Simulation summary

crystal & symmetry & system & method & volumetric mass density [g/cc] & E_coh [eV/atom] & N(EF) [per eV per atom] \\
\hline
MgTi3C & Pm-3m & no spin & r2SCAN meta-GGA & 3.90 & 5.06 & 0.563 \\